DFT results

## orthorhombic Ta2Ge(100) slab (space group #62), 6.8 Å thick layer
LDA results
density of states within about 0.2 eV of the Fermi level: 0.680 states/eV per atom

## orthorhombic ZrTiSi4 (space group #51)
r²SCAN results
formation energy: -0.60 eV per atom

## orthorhombic Ga2Al2PAs3 (space group #38), Al-site Cd (Cd(Al)) (next to 2 As and 2 P), sublattice concentration 1/8
HSE06 results
calculated widest gap near the Fermi level: 1.721 eV
calculated gap between filled and empty levels: 0.000 eV

## Ta3NbS8 (space group Immm)
PBEsol results
formation energy: -0.96 eV per atom

## monoclinic Sr5Ga2(001) slab (space group #15), 8.1 Å thick layer
r²SCAN+SOC results
density of states within about 0.2 eV of the Fermi level: 1.084 states/eV per atom

## orthorhombic Si8C7Ge (space group #38), C-site B (B(C)) (site 1 of 4), sublattice concentration 1/14
PET-MAD-S 1.6 (machine-learned potential) results
substitution energy: 0.98 eV

## trigonal PdTl2F6(10-11) slab (space group #164), 10.4 Å thick layer
PBEsol results
ionization energy: 7.41 eV

## NbPd, (100) film, thickness ≈ 9 Å, indices referred to the ordered cell
HSEsol results
density of states within about 0.2 eV of the Fermi level: 0.784 states/eV per atom

## SrPdAuAs2 (space group P4/nmm)
PET-MAD-S 1.6 (machine-learned potential) results
volume: 20.9 Å³ per atom

## tetragonal FeNbGe2(100) slab (space group #129), 7.2 Å thick layer
r²SCAN results
remark: doubtful
surface energy: 1.90 J/m²

## Pd2BiTe3 (space group P-3m1), P substituting for Te, 1 in 18
PET-OMAD-S (machine-learned potential) results
substitution energy: 0.63 eV

## rhombohedral Ca4HfNb3N8 (space group #166), neutral vacant Ca site (Va(Ca)) (site 1 of 2), 32 atoms per supercell
r²SCAN results
mean outward shift of the defect site's first shell of neighbours: 0.066 Å
largest shift of a host atom: 0.081 Å

## monoclinic B4PAs2Sb(010) slab (space group #8), 6.8 Å thick layer
r²SCAN results
ionization energy: 5.46 eV

## orthorhombic ScGa2AlN4 (space group #65), Ga-site Ti (Ti(Ga)), sublattice concentration 1/8
r²SCAN+rVV10 results
net spin moment of the cell: 0.969 μB
largest spin moment on one atom: 0.595 μB

## CuTa2O6 (space group Imm2), Nb substituting for Ta, 1 in 8
HSE06 results
calculated widest gap near the Fermi level: 3.189 eV
calculated gap between filled and empty levels: 3.189 eV
net spin moment of the cell: 4 μB
largest spin moment on one atom: 0.757 μB
expt.: undoped CuTa2O6 (phase not stated): band gap 2.4 eV (approximate)

## rhombohedral Sc4IrPt2Zn (space group #166), neutral Sc antisite on the Pt site (Sc(Pt)), 32-site supercell, all Δμ = 0 relative to the elemental phases
SevenNet-l3i5 (machine-learned potential) results
formation energy: 2.74 eV